DFT results

Formula & Symmetry & Case & Functional & Electron affinity [eV] \\
\hline
CaLa2Se4(100) & I-42d & terminated by half a layer of Se over 2 Ca, from the bulk band edges & HSE06 & 2.59 \\